In3Al2NP4 (space group Cm), Fe substituting for Al (next to 4 P), 1 in 6 by r2SCAN (remark: doubtful: the moment doesn't fit the electron count, so bands are partly filled on this k-mesh) => total magnetization of the cell 4.877 Bohr magnetons, maximum spin magnetic moment on a single atom 3.567 Bohr magnetons
Ni6Zn8Ga (space group R-3), (10-11) surface, 11.1 Å film by r2SCAN => density of states within about 0.2 eV of the Fermi energy 0.503 states/eV per atom
orthorhombic Ga₂Se₃, V_Ga⁰, 45 atoms/cell by HSE06 (remark: doubtful) => total magnetization of the cell 1 Bohr magnetons
WTaS₂Se₂ (space group Pm), Cl_Se (site 1 of 4), 1/8 substitution by r2SCAN+D3(BJ) => density of states within about 0.4 eV of the Fermi energy 0.347 states/eV per atom
Ag₃PSe₄ (space group Pmn2₁), Ge_Se (site 1 of 3), 1/16 substitution by HISS => computed largest energy gap near the Fermi level 1.304 eV, computed electronic gap between occupied and empty levels 1.304 eV
MoWTa₆ (space group I4/mmm), (100) surface, d_slab = 11.4 Å by HISS => computed Eg 0.00 eV
ZrHfS₄, 2D sheet by PBEsol => ionization energy 6.34 eV
Nb₂HfB₄ (space group Immm), Oᵢ⁰, 35 atoms/cell by HSE06 => density of states within about 0.4 eV of the Fermi energy 0.155 states/eV per atom